We ran DFT-HSE06 on antisite S on the In sublattice (SIn) in GaInS$_{3}$ (Cmc2$_{1}$, #36) and found that its (+/0) CTL above the VBM is 0.73 eV, its (+/0) CTL below the CBM is 2.04 eV, its (0/-) CTL above the VBM is 1.24 eV and its (0/-) CTL below the CBM is 1.53 eV.
When F vacancy in Ba5V3O12F (P63/m) is calculated with r²SCAN with HSE06 band edges, the (+/0) CTL above the VBM is 4.55 eV, the (+/0) CTL below the CBM is 1.13 eV, the (0/-) CTL above the VBM is 5.08 eV and the (0/-) CTL below the CBM is 0.60 eV.